According to PBEsol, Cl substituting for Mo at the coincidence interface of tetragonal MoSi2(110) with Ti(0001) (0.71 nm² of interface per solute atom, supercell with 4:9 surface cells, rotation angle 0.1°, in-plane strains in Ti of 2.8% and 2.5%) (remark: not checked against measurements; an idealized interface, with no sites tried inside the Ti) has an energy of the solute at its most stable segregation site minus that on a substitutional site in bulk MoSi2 of -4.17 eV.
At the r²SCAN + T-matrix and Boltzmann transport level, a Pd substitutional on Si (Pd_Si) in zinc-blende GeSi (ordered structure, neutral charge state, defect concentration 1×10²⁰ cm⁻³) (remark: this method missed its lab check; may not be converged in the phonon mesh; rough, as its electronic state depends on the k-points; the real, disordered material conducts heat much less well; rough, as an atom is too loosely held to be harmonic) shows a κL reduction at 300 K of 86 % and a 300 K thermal resistivity rise due to defects of 47 m K/kW.
According to HSE06, a Sr substitutional on Al (Sr_Al) in w-aluminium nitride (most favourable atomic arrangement for each defect charge) (remark: not checked against measurements) has a relaxation volume ΔV_rel of the 0 charge state of 16.1 Å3, a dE_f/dε for biaxial strain in the (001) plane, tension positive, q = 0 of -342 meV/%, a rate of change of the formation energy with uniaxial-stress tensile strain along [100], q = 0, lowest value over orientations of -128 meV/% and a highest slope of formation energy vs. tensile strain among defect orientations, uniaxial stress along [100], charge 0 of -108 meV/%.
At the DD-PBE0 on HSE06 geometries level, the N-vacancy pair (N_O–V_Zn) in zincite (zinc(II) oxide) (charge -2, spin 1/2, about Cs symmetry, nucleus: O with 3 Zn at 1.88 to 1.89 Å, 3.6 Å from the atom with the most spin, mean of 2 alike) shows an a_iso(¹⁷O) of -1.39 MHz, an axial component of the ¹⁷O hyperfine tensor, (A∥ − A_iso)/2 of -0.82 MHz, a CQ(¹⁷O) of 4.35 MHz and a spin-up minus spin-down electron count in the atom's Voronoi cell of 0.004 electrons.
At the DD-r²SCAN level, the N-vacancy pair (N_As–V_As) in ZB gallium(III) arsenide (at the lowest point of the migration energy curve) (remark: a rival form or path lies close; the same calculation in r2SCAN missed its lab check) shows a V_rel (q = +1, EF = VBM) of -35.2 Å3 and a relaxation volume in charge state +1 with the Fermi level at the conduction band minimum of -17.0 Å3.
According to PBEsol ΔSCF on r²SCAN+rVV10 geometries, an N atom (in C3H10NOSi; bonded to 2 C and Si; accepting an H bond from O) of the adsorbed product of the step O-SiMe2(NMe2)* + H2O → O-SiMe(NMe2)(OH)* + CH4 (earlier: SiMe2(NMe2)2 binds at O-H and loses NMe2 as HNMe2) on hydroxylated α-cristobalite SiO2(101) (single silanols, 4.9 OH/nm²) (adsorbed at a surface density of 0.61 × 10¹⁴ per cm²) (remark: not checked against measurements; the product may have lower forms) has a ΔBE(N 1s) relative to N bonded to 2 C and 1 Si in Me2Si(NMe2)2(g) of 0.59 eV.
According to PBEsol + transition-state theory with r²SCAN vibrations, Si vacancy in NiSi2 (Fm-3m) (remark: the same calculation in r2SCAN missed its lab check on diffusion in compounds) has a log10 of the defect diffusion coefficient in cm²/s at 300 °C of -12.4.
At the RPBE//rev-vdW-DF2 level, atomic H adsorbed on Al-terminated θ-CuAl2(001) (remark: the same calculation in rev-vdW-DF2 missed its lab check) shows an E_f [reference species: H2(g)] of -0.03 eV.
At the PBE0-D3(BJ)//ωB97X-D3(BJ) level, the gas-phase dissociative ionization e⁻ + InCl2(AsH3) → InCl(AsH3)⁺ + Cl + 2 e⁻ (remark: not checked against measurements) shows a thermodynamic threshold (T = 0 K) of 10.36 eV.
At the r²SCAN+rVV10 level, polar orthorhombic (Pca21) Hf0.5Zr0.5O2 with Y on 6.25% of the cation sites and compensating vacancies on 1.56% of the O sites ((001) film, 0% biaxial strain, Hf15Zr15Y2O63 SQS cell, homogeneous polarization switching with polar and spacer layers interchanged) (remark: this method missed its lab check; real films switch at far lower fields) shows a theoretical intrinsic coercivity from the steepest slope of the polarization-reversal path, forward of 10.7 MV/cm and an intrinsic coercive field for backward switching, from the steepest slope of the energy path of 8.1 MV/cm.
According to r2SCAN, O vacancy decorated with 2 F atoms near the amorphous HfO2/amorphous InGaZnO4 interface (0.0 Å from interface 1 on the amorphous HfO2 side) (remark: one site in one model; includes a wider rearrangement of the stack; the same calculation in HSE06 missed its lab check) has a (+2/0) charge transition level above the VBM of amorphous InGaZnO4 of 0.90 eV.
At the rev-vdW-DF2//r²SCAN+rVV10 level, the reaction Hf* + 4 F* + CH3OH(g) → Hf vacancy + HfF3(OCH3)(g) + HF(g) at a top Hf atom (originally bonded to 6 F) on HfF4(100) (1.52 nm² cell) (remark: r2SCAN+rVV10 missed its lab check on which materials etch) shows an energy of the overall reaction per atom removed of 3.03 eV.
According to ωB97M-V/SMD//B3LYP-D4, breaking of the Al–N bond in the AlN model compound Al(OH)2(H2O)-NHAl(OH)2(H2O) by the HO2⁻ ion (its O–O bond remaining unbroken) under aqueous conditions (3 extra explicit H2O, [etchant] = 1 M, incoming ligand coordinates to the metal first) (remark: this method missed its lab check; includes the metal's uptake of water; the metal may hold too few waters; forms with a further bridge, which can be much lower, were left out) has a ΔE_elec of the reactant complex vs. separated reactants of -140.5 kJ mol⁻¹, an E_elec rel. to isolated reactants (TS1, Al-O formation, 2 × H transfer) of -80.1 kJ mol⁻¹, a reaction intermediate electronic energy (bond not yet cleaved, incoming non-water group coordinated to the metal, zero at infinitely separated reactants) of -132.4 kJ mol⁻¹, a ΔE(TS2, Al–N cleavage) relative to separated reactants of -72.0 kJ mol⁻¹ and a product complex (PC) electronic energy relative to infinitely separated reactants of -156.7 kJ mol⁻¹.
At the DD-PBE0 on HSE06 geometries level, Mg on Sn's site in rutile SnO2 (P42/mnm) (charge 0, spin 1, about C2v symmetry, nucleus: O with 2 Sn at 2.03 Å and 1 Mg at 2.07 Å, 2.89 Å from the atom with the most spin, mean of 2 alike) shows an a_iso(¹⁷O) of -3.77 MHz, an axial component of the ¹⁷O hyperfine tensor, (A∥ − A_iso)/2 of -2.64 MHz, a CQ(¹⁷O) of 5.55 MHz and a spin-up minus spin-down electron count in the atom's Voronoi cell of 0.040 electrons.
At the RPBE ΔSCF on r²SCAN+rVV10 geometries level, a C atom (bonded to 2 H, N and C; one of 2 alike) of intact adsorbed SiMe3(NEt2) on Ru(0001)-(2×2) with 0.25 ML of O in hcp sites (adsorbed at a surface density of 0.99 × 10¹⁴ per cm²) (remark: its lab check passed, but had no case like this) shows a C 1s core-level binding energy (CLBE, Fermi-level reference, aligned to one measured peak) of 285.30 eV.
According to r2SCAN, a stack of amorphous HfO2 on amorphous SiO2 (model 2) (interface 1) (remark: one small model of the interface; the same calculation in HSE06 missed its lab check) has a valence band offset, VBM of amorphous HfO2 minus VBM of amorphous SiO2 of 0.83 eV and an E_CBM(a-SiO2) − E_CBM(a-HfO2) of 1.09 eV.